DFT results

Ge2OTeZr2 [P4mm], 2.5 GPa
functional: DFT-PBEsol
remark: doubtful: the average over energy may be far from the value at the Fermi level itself, and can even change the other way
mean density of states in a window of roughly ±0.2 eV centred on EF: 0.168 states/eV per atom

rutile (titanium(IV) oxide), 4.5 GPa
functional: HSE03
calculated band gap: 3.00 eV
observed: TiO2 (rutile, P42/mnm) at ambient pressure: band gap 3.0 eV (direct)

Al3GaIn2N6 [Cm], under biaxial strain of -1.5% in the (001) plane
functional: PBE+D3
average electron effective mass: 0.19 m_e

K2Mg2PSb [P3m1]
functional: DFT-PBE
crystallographic density Dx: 2.171 g/cc
mean nearest-neighbour distance: 2.926 Å
cell parameter a: 4.627 Å
cell parameter along the c axis: 11.53 Å
average distance from the Mg site to its 3 nearest neighbors: 2.689 Å

monoclinic nickel diphosphide [C2/c], (100) biaxial strain, ε∥ = +1.6%, ε⊥ = 0
functional: GW (G₀W₀@PBE)
remark: doubtful: the k-points may have missed a band edge, or a crossing of bands
calculated band gap: 0.62 eV
observed: unstrained NiP2 (C2/c): optical gap 0.73 eV (300 K, direct)

Ba2Si6Sr [P-3m1], under biaxial strain of -0.75% in the (10-10) plane
functional: DFT-PBEsol
mean density of states in a window of roughly ±0.2 eV centred on EF: 0.315 states/eV per atom
energy relative to the unstrained structure: 0.950 meV per atom
mean in-plane stress σ∥ (positive = tensile): -0.774 GPa

LiLaW2S8 [I-4]
functional: DFT-PBEsol
crystallographic density Dx: 4.620 g/cc
mean nearest-neighbour distance: 2.317 Å
cell parameter a: 6.136 Å
cell parameter along the c axis: 14.70 Å
average distance from the S site to its first coordination shell: 2.199 Å

LuS2Se2Ta, two-dimensional structure
functional: DFT-PBE
E_f: -1.24 eV atom⁻¹

K2Se3 (dipotassium triselenide) [Cmc2_1], (010) biaxial strain, ε∥ = -3%, ε⊥ = 0
functional: DFT (LDA)
calculated Eg (direct): 0.696 eV

AlGaSe3 [R32]
functional: MACE-MPA-0 (machine-learned potential)
bulk modulus: 67 GPa

BiSb (bismuth antimonide) [P2_1/m], -1% uniaxial deformation along [001]
functional: PBE+D3
longitudinal stress in uniaxial tension (+) or compression (−): -0.800 GPa

FeSc6Te2 [P-62m]
functional: MACE-MPA-0 (machine-learned potential)
volume: 22.1 Å^3/atom